Computed values

formula; symmetry; system; theory; remark; result
wurtzite BeO; P6_3mc, #186; Cr_i migration, path: the lowest for long-range travel, charge 0; HSE; "the supercell may bias an open shell's anisotropy; not checked against measurements"; "strain derivative of the migration barrier for biaxial strain in the (001) plane (tensile positive) -259 meV/%; minimum strain derivative of the migration barrier over orientations, uniaxial stress along [100] (tensile strain positive) -165 meV/%; maximum strain derivative of the migration barrier over orientations, uniaxial stress along [100] (tensile strain positive) 38 meV/%"
CaF2; Fm-3m, #225; B_i migration, path: the lowest for long-range travel, charge -1; HSE; "a rival form or path lies close; the supercell may bias an open shell's anisotropy; not checked against measurements"; "minimum ∂E_m/∂ε_biax over orientations, (001) plane, tensile strain positive -66 meV/%; maximum ∂E_m/∂ε_biax over orientations, (001) plane, tensile strain positive 35 meV/%; minimum strain derivative of the migration barrier over orientations, uniaxial stress along [110] (tensile strain positive) -86 meV/%; maximum strain derivative of the migration barrier over orientations, uniaxial stress along [110] (tensile strain positive) 52 meV/%"